amorphous indium gallium zinc oxide with an atomic ratio of In:Ga:Zn = 3:2:1, In atom (bonded to 5 O; to 6 O without the defect; 3.99 Å from the defect) at interstitial H (charge -1; as H on metal; nearest metals In at 1.8 Å, Zn at 2.1 Å, Ga at 2.7 Å, Zn at 3.1 Å and Ga at 3.5 Å) / r2SCAN (remark: not checked against measurements; a learned potential made the glass; usually not the lowest form at this charge; without the cell's charged background, about 0.2 eV higher per unit of positive charge; with the core hole its sign may differ) / In 1s binding energy shift without final-state effects, relative to the In average in the defect-free film -0.13 eV / initial-state In 1s core-level shift (CLS) from the same atom's binding energy in the pristine structure -0.15 eV
amorphous In-Ga-O with In:Ga = 1:1, In atom (bonded to 5 O; 3.64 Å from the defect) at an O vacancy (charge +2; the missing O was bonded to 1 In and 2 Ga; nearest metals Ga at 1.9 Å, Ga at 2.1 Å, In at 2.4 Å, In at 3.4 Å and In at 3.6 Å) / r2SCAN (remark: not checked against measurements; a learned potential made the glass; without the cell's charged background, about 0.2 eV higher per unit of positive charge; with the core hole its sign may differ) / In 1s binding energy shift without final-state effects, relative to the In average in the defect-free film 0.38 eV / initial-state In 1s core-level shift (CLS) from the same atom's binding energy in the pristine structure 0.08 eV
amorphous In-Ga oxide (In:Ga = 3:1), In atom (bonded to 6 O; 2.52 Å from the defect) at interstitial H (charge -1; as a hydroxyl; nearest metals In at 2.5 Å, Ga at 2.7 Å, In at 2.8 Å, In at 2.8 Å and In at 3.1 Å) / r2SCAN (remark: not checked against measurements; a learned potential made the glass; metals trap two of the electrons, and in HSE06 such forms are almost never as stable as charge +1; without the cell's charged background, about 0.2 eV higher per unit of positive charge; with the core hole its sign may differ) / In 1s binding energy shift without final-state effects, relative to the In average in the defect-free film -0.15 eV / initial-state In 1s core-level shift (CLS) from the same atom's binding energy in the pristine structure -0.07 eV
amorphous In-Zn oxide (In:Zn = 2:1), In atom (bonded to 5 O; 3.58 Å from the defect) at an O vacancy with one H 3.1 Å away (charge -1; as H on metal; the missing O was bonded to 3 In; the metals nearest to the vacant site are In at 1.5 Å, In at 2.1 Å, In at 2.4 Å, Zn at 2.4 Å and In at 3.6 Å) / r2SCAN (remark: not checked against measurements; a learned potential made the glass; it may ionize in a larger cell; metals trap two of the electrons, and in HSE06 such forms are almost never as stable as charge +1; includes a lasting rearrangement of the glass; without the cell's charged background, about 0.2 eV higher per unit of positive charge; with the core hole its sign may differ) / In 1s binding energy shift without final-state effects, relative to the In average in the defect-free film 0.30 eV / initial-state In 1s core-level shift (CLS) from the same atom's binding energy in the pristine structure 0.06 eV
amorphous In-Ga-O with In:Ga = 2:1, In atom (bonded to 6 O; 3.51 Å from the defect) at an O vacancy (charge +2; the missing O was bonded to 2 In and 1 Ga; nearest metals In at 2.2 Å, In at 2.2 Å, Ga at 2.9 Å, In at 3.1 Å and Ga at 3.2 Å) / r2SCAN (remark: not checked against measurements; a learned potential made the glass; without the cell's charged background, about 0.2 eV higher per unit of positive charge; with the core hole its sign may differ) / In 1s binding energy shift without final-state effects, relative to the In average in the defect-free film 0.13 eV / initial-state In 1s core-level shift (CLS) from the same atom's binding energy in the pristine structure -0.17 eV
amorphous In-Ga-Zn oxide (In:Ga:Zn = 3:1:1), In atom (bonded to 5 O; to 6 O without the defect; 3.64 Å from the defect) at an O vacancy holding one H (charge +1; as H on metal; the missing O was bonded to 2 In and 2 Zn; nearest metals Zn at 1.5 Å, In at 2.2 Å, In at 2.3 Å, Zn at 2.3 Å and Zn at 3.4 Å) / r2SCAN (remark: not checked against measurements; a learned potential made the glass; without the cell's charged background, about 0.2 eV higher per unit of positive charge; with the core hole its sign may differ) / In 1s binding energy shift without final-state effects, relative to the In average in the defect-free film 0.13 eV / initial-state In 1s core-level shift (CLS) from the same atom's binding energy in the pristine structure 0.05 eV
amorphous In-Ga-O with In:Ga = 1:2, In atom (bonded to 5 O and 1 H; to 5 O without the defect; 2.05 Å from the defect) at an O vacancy holding one H (charge +1; as H on metal; the missing O was bonded to 1 In and 2 Ga; nearest metals Ga at 1.8 Å, Ga at 1.9 Å, In at 2.1 Å, Ga at 3.0 Å and Ga at 3.3 Å) / r2SCAN (remark: not checked against measurements; a learned potential made the glass; without the cell's charged background, about 0.2 eV higher per unit of positive charge; with the core hole its sign may differ) / In 1s binding energy shift without final-state effects, relative to the In average in the defect-free film 0.81 eV / initial-state In 1s core-level shift (CLS) from the same atom's binding energy in the pristine structure 0.53 eV